{"formula": "Al2PN", "case": "sheet", "xc": "revTPSS", "remark": "doubtful: it includes the strain energy of another functional's geometry", "ΔE_mix vs. isostructural 2D AlN and 2D AlP [meV atom⁻¹]": 182.8}